Computed values

crystal, symmetry, case, functional, remark, result
"loss of one H atom from adsorbed RuH(PF₂) to the Ru(0001) surface, leaving Ru(PF₂)* and H*", -, -, RPBE//rev-vdW-DF2, this method puts whole depositions too far uphill, "surface reaction energy ΔE, each adsorbate in its own cell 0.04 eV"
amorphous indium zinc oxide with an atomic In:Zn ratio of 2:1, -, "O atom (bonded to 2 In and 2 Zn; 3.36 Å from the defect) at interstitial H (charge +1; as a hydroxyl; nearest metals Zn at 2.4 Å, In at 2.7 Å, In at 2.7 Å, Zn at 2.8 Å and In at 2.9 Å)", LAK on r2SCAN geometries, such values missed their lab check; a learned potential made the glass; includes a lasting rearrangement of the glass, C_Q(¹⁷O) -3.11 MHz
CuAu-I ordered GaInAs₂, P4̄m2, "diffusion of interstitial titanium, an ordered alloy, path: the lowest for long-range travel within one plane, charge +2", PBEsol, a rival form or path lies close; not checked against measurements, "lowest principal value of the migration dipole tensor, P_saddle − ⟨P_ground⟩ with the ground state averaged over its orientations (positive when it dilates the lattice) 3.1 eV; middle eigenvalue of ΔP = P_saddle − ⟨P_ground state⟩, with ⟨ ⟩ the average over orientations (positive for lattice expansion) 5.4 eV; maximum eigenvalue of the elastic dipole difference P_saddle − ⟨Pgs⟩, with ⟨ ⟩ the average over orientations (positive = expansive) 6.3 eV"
α-cristobalite SiO₂(101) surface with 4.9 single silanol groups per nm², -, "C atom (in C3H7AlO; bonded to 3 H and C; one of 2 alike) of the adsorbed product of the step O-AlMe(OiPr)* + H → O-Al(OiPr)* + CH4 (earlier: AlMe2(OiPr) monomer binds at O-H and loses Me as CH4), adsorption density 0.61 nm⁻²", r2SCAN ΔSCF on r2SCAN+rVV10 geometries, "its lab check passed, but had no case like this; the product may have lower forms", carbon 1s ionisation energy referred to the adsorbate-free surface's vacuum level after calibration against a single measured line 289.94 eV
InGaZnO₄ in the amorphous state, -, "Ga atom (bonded to 4 O at 1.83 to 1.89 Å), defect-free, melt-quenched sample 5", r2SCAN, "such values missed their lab check; a learned potential made the glass; the sign means little, as η is near 1", C_Q (e²qQ/h) of ⁷¹Ga -15.1 MHz; EFG asymmetry parameter η 0.93
"initially bare W(110), after adsorbing 28.3 F per nm²", -, "removal of one surface atom as WF5(g), 0.85 nm² cell", RPBE//r2SCAN+rVV10, "not checked against measurements; a rebuilt layer, which a real surface needn't reach; an upper bound", "energy of removal at the most favourable site found, using surface ligands where any are needed 0.93 eV"
BPSG with an atomic ratio B:P:Si = 3:2:14 (modeled as Si₂₈B₆P₄O₇₅), -, "reaction P=O + H2O → P(OH)-OH of one molecule with one P=O bond, single site picked for low TS energy, d(P=O) = 1.45 Å, attacked P coordination 4 O, double-bond O coordination 1 P", rev-vdW-DF2 on r2SCAN+rVV10 geometries, "barely checked against measurements; the glass is a bond-switching model; other bonds change too; probably about 0.2 eV too low, to judge by coupled cluster on molecules; the highest of 2 saddles; includes the molecule's move from another atom, where it may react more easily; a higher saddle may lie on the way", reaction barrier measured from the molecule's most stable state beside the bond 0.52 eV
(011̄2) surface of InF₃, -, "reaction In* + 3 F* + 2 HBr(g) → In vacancy + InFBr2(g) + 2 HF(g) at a top In atom (originally bonded to 6 F), 1.17 nm^2 surface supercell", HSE06-D3(BJ)//r2SCAN+rVV10, r2SCAN+rVV10 missed its lab check on which materials etch, overall reaction energy per atom removed 2.96 eV